We ran SevenNet-l3i5 (machine-learned potential) on chalcopyrite InLiTe2 [I-42d] (under biaxial strain of +3% in the (001) plane) and found that its lowest zone-centre optic mode frequency (negative when imaginary) is 39.77 cm⁻¹.
When hcp Pd is calculated with DFT-PBE, the lowest zone-centre optic mode frequency (negative when imaginary) is 64.43 cm⁻¹.
When W2CuMgO8 [P2] is calculated with PET-OMat-S (machine-learned potential), the lowest zone-centre optic mode frequency (negative when imaginary) is 100.7 cm⁻¹.
When ordered Mg0.5Zn0.5Se [P3m1] (under biaxial strain of +1.6% in the (0001) plane) is calculated with PET-MAD-S 1.6 (machine-learned potential), the lowest zone-centre optic mode frequency (negative when imaginary) is 58.15 cm⁻¹.
When L10 NiFe [P4/mmm] (under biaxial strain of +2% in the (001) plane) is calculated with AM05, the lowest zone-centre optic mode frequency (negative when imaginary) is 232.9 cm⁻¹.
When Pt3Pd5 [Cmm2] is calculated with EAM (force field), the lowest zone-centre optic mode frequency (negative when imaginary) is 80.57 cm⁻¹.
We ran PBE+D3 on SnZnN2 [R3m] and found that its lowest zone-centre optic mode frequency (negative when imaginary) is 90.13 cm⁻¹.
We ran DFT-PBE on MoTiN2 [P-6m2] and found that its lowest zone-centre optic mode frequency (negative when imaginary) is 168.6 cm⁻¹.
When Al4Ag3 [Amm2] is calculated with PET-MAD-S 1.6 (machine-learned potential), the lowest zone-centre optic mode frequency (negative when imaginary) is -53.55 cm⁻¹.
We ran SevenNet-0 (machine-learned potential) on AlRhCo [P3m1] and found that its lowest zone-centre optic mode frequency (negative when imaginary) is 102.9 cm⁻¹.
When ordered Si0.5Ge0.5 [Pmm2] is calculated with DFT-PBE, the lowest zone-centre optic mode frequency (negative when imaginary) is 93.84 cm⁻¹.
We ran EAM (force field) on Co12TaMo3 [R-3m] and found that its lowest zone-centre optic mode frequency (negative when imaginary) is -48.26 cm⁻¹.
When TaNbP2 [Imm2] (-1% biaxial strain in the (010) plane) is calculated with PET-MAD-S 1.6 (machine-learned potential), the lowest zone-centre optic mode frequency (negative when imaginary) is 151.4 cm⁻¹.
We ran DFT-PBEsol on a 2D form of ordered Sn0.5Ge0.5Se (isotropic in-plane strain of +2%) and found that its lowest zone-centre optic mode frequency (negative when imaginary) is 57.92 cm⁻¹.
When rock-salt SiC [Fm-3m] (+1.2% uniaxial strain along [111]) is calculated with GFN1-xTB (tight binding), the lowest zone-centre optic mode frequency (negative when imaginary) is 272.7 cm⁻¹.
When ordered SnS0.5Se0.5 [R-3m] is calculated with MACE-MPA-0 (machine-learned potential), the lowest zone-centre optic mode frequency (negative when imaginary) is 15.33 cm⁻¹.